Calculated properties

When Pb-substituted R3m InGaZnO₄ (Zn-site fraction 6.25%, dopant density 7.7×10²⁰ cm⁻³) (crystal with separate Ga and Zn layers, neutral dopants in a periodic supercell, undoped r2SCAN lattice parameters, Cs site symmetry, without SOC) is calculated with DFT (r2SCAN) (remark: not checked against measurements), the calculated average energy of the Pb s in-gap band measured from the valence-band maximum is 1.23 eV, the calculated minimum energy of the Pb s in-gap band above the VBM is 1.19 eV, the calculated Pb s gap-band top above the valence-band top is 1.26 eV, the Pb s gap-state filling is 100 % and the Pb character of the Pb s-like in-gap state is 27 %.